- CH4N2Se (P4/nmm), at 0.5 GPa: r2SCAN+D3(BJ) hole mass (harmonic mean over directions) 1.664 m_e
- tetragonal ordered Ta$_{0.5}$Nb$_{0.5}$Co$_{2}$Mo (No. 115): LAK density of states within about 0.2 eV of the Fermi level 1.294 states/eV per atom
- WF4 (I4/mmm): r2SCAN+rVV10 elastic constant C33 59.16 GPa, elastic constant C44 21.49 GPa, Poisson's ratio (Hill average) 0.222
- trigonal ordered Mg$_{0.25}$Cd$_{0.75}$Se$_{0.25}$Te$_{0.75}$ (No. 156): DFT-r2SCAN volume 33 Å³ per atom
- trigonal VTi$_{3}$Se$_{8}$ (No. 164): MACE-MPA-0 (machine-learned potential) (remark: doubtful: it includes the strain energy of another functional's geometry) formation energy -1.0 eV per atom
- tetragonal Cu$_{2}$RhTi (No. 139), ε_[100] = +1.5%, uniaxial: DFT-r2SCAN density of states within about 0.2 eV of the Fermi level 0.408 states/eV per atom, mean Fermi velocity 3.910 10⁵ m/s, energy relative to the unstrained cell 1.099 meV/atom, uniaxial stress, positive in tension 1.758 GPa
- tetragonal SnInCu$_{2}$Ag$_{2}$Sc$_{2}$ (No. 115): r2SCAN+SOC formation energy -0.3 eV per atom
- trigonal GaBN$_{2}$ (No. 156), (0001) in-plane biaxial strain of +2%: GW (G0W0@r2SCAN) calculated band gap 5.0 eV